Simulation summary

* orthorhombic CoNi4Pt (Imma, #74): r²SCAN theoretical energy band gap 0.00 eV
* Sc3Te (P4/mmm): r²SCAN theoretical energy band gap 0.00 eV